Calculated properties

PET-OMAD-S (machine-learned potential) run on SrLa2Cu3Ag3 (P-62m, hexagonal) (remark: doubtful: it relaxed to a cell whose proportions differ from the given one's by over 8%) finished: formation enthalpy = -0.14 eV atom⁻¹
DFT-r2SCAN run on scheelite-type BaMoO4(001) (I4_1/a, tetragonal), film thickness 9.5 Å finished: E_vac − E_CBM = 2.78 eV
PET-OMat-S (machine-learned potential) run on CoAg2Al2 (I4mm, tetragonal) finished: formation enthalpy = -0.08 eV atom⁻¹
DFT-PBEsol run on NaLiMgTe2 (Cm, monoclinic) finished: bulk modulus B0 = 25 GPa
DFT-r2SCAN run on ordered CaMg0.5Zn1.5 (P6_3/mmc, hexagonal), Cd_Mg, 1/6 substitution finished: substitution energy E_sub = -0.42 eV
DFT-PBEsol run on In3Ga4Ge2(10-10) (P-62m, hexagonal), film thickness 18.8 Å finished: theoretical bandgap energy = 0.00 eV
DFT-PBEsol run on Fr3KBr3Cl (Amm2, orthorhombic) finished: bulk modulus B0 = 13 GPa
DFT-PBEsol run on RbLi2YCl6(11-20) (R-3, rhombohedral), film thickness 6.5 Å finished: E_vac − E_CBM = 2.43 eV
MACE-MPA-0 (machine-learned potential) run on Ni3PdCu2Sn2 (Pn-3m, cubic) finished: average volume per atom = 14.0 Å^3/atom
PBEsol+DMFT run on LiLa2FeO6 (R-3, rhombohedral), Ga_Fe, 1/4 substitution (remark: not the ground state) finished: maximum dynamically screened moment of a d shell in the paramagnetic state = 2.773 μB, max. instantaneous d moment = 3.056 μB
HSE06+D3(BJ) run on Mo3VS6Se2 (Cm), neutral V-on-Mo antisite (next to 6 S), 24-atom cell, from the pure elements (remark: doubtful: it includes the strain energy of another functional's geometry) finished: defect formation enthalpy ΔHf = -0.45 eV
WC run on CsCu3S2 (P-3m1), As substituting for S, 1 in 12 (remark: doubtful: the moment doesn't fit the electron count, so bands are partly filled on this k-mesh) finished: theoretical max. energy gap near EF = 1.530 eV, theoretical energy gap between occupied and unoccupied states = 0.000 eV